First-principles data

Q: What does PBEsol give for TaTiC(11-20) (space group P3m1) (6.1 Å film)?
A: The specific surface energy is 3.30 J/m2.

Q: What does PET-OMat-S (machine-learned potential) give for Pt₃Si(110) (space group C2/m) (4.5 Å film)?
A: The specific surface energy is 1.30 J/m2.

Q: What does r²SCAN give for PdTi₅(110) (space group P4/mmm) (6.1 Å film)?
A: The specific surface energy is 1.83 J/m2.

Q: What does MACE-MPA-0 (machine-learned potential) give for Bi₄Y₃Ca(110) (space group P2/c) (11.2 Å film)?
A: The specific surface energy is 0.60 J/m2.